First-principles data

According to rev-vdW-DF2, an ordered monolayer of the thiol C6H6S (R-SH → RS* + ½ H2, R = phenyl) on adsorbate-free Cu(100) surface (5.26 molecules per nm², 2 per cell) (remark: this kind of calculation missed its lab check; without the metal adatoms that real thiolates bind; such changes were mostly too negative) has a change in work function on coating of -1.61 eV.

According to BEEF-vdW on rev-vdW-DF2 geometries, an ordered monolayer of the carboxylic acid C12H22O2 (R-COOH → RCOO* + H*, R = undec-10-enyl, H* on a surface anion) on α-Al2O3 (surface orientation (0001), no adsorbates) (3.41 molecules per nm², 2 per cell) (remark: this kind of calculation missed its lab check; such changes were mostly too negative) has a change in work function on coating (the step in the vacuum level, with no band bending) of -0.50 eV.

At the optB88-vdW on rev-vdW-DF2 geometries level, an ordered monolayer of the carboxylic acid C12H24O3 (R-COOH → RCOO* + ½ H2, R = 11-hydroxyundecyl) on bare W(110) (4.04 molecules per nm², 2 per cell) (remark: this kind of calculation missed its lab check; such changes were mostly too negative; noisy by about 0.05 eV) shows a change in work function on coating of -2.33 eV.

According to BEEF-vdW on rev-vdW-DF2 geometries, an ordered monolayer of the thiol C10H5F17S (R-SH → RS* + H*, R = 1H,1H,2H,2H-perfluorodecyl, H* on a surface anion) on clean monoclinic HfO2(001) (1.9 molecules per nm², 1 per cell) (remark: this kind of calculation missed its lab check; such changes were mostly too negative) has a change in work function on coating (the step in the vacuum level, with no band bending) of -0.24 eV.

At the BEEF-vdW on rev-vdW-DF2 geometries level, an ordered monolayer of the amine C12H27N (R-NH2 → RNH2*, R = dodecyl) on adsorbate-free Mo(110) surface (4.77 molecules per nm², 1 per cell) (remark: this kind of calculation missed its lab check; such changes were mostly too negative) shows a change in work function on coating of -2.64 eV.

At the r²SCAN+rVV10 on rev-vdW-DF2 geometries level, an ordered monolayer of the silanetriol C12H25F3O3Si (O-H* + R-Si(OH)3 → O-Si(OH)2R* + H2O, R = 12,12,12-trifluorododecyl) on α-cristobalite SiO2(101) slab with a single-silanol surface coverage of 4.9 per nm² (4.9 molecules per nm², 2 per cell) (remark: this kind of calculation missed its lab check; such changes were mostly too negative; the silanes aren't cross-linked) shows a change in work function on coating (the step in the vacuum level, with no band bending) of 2.13 eV.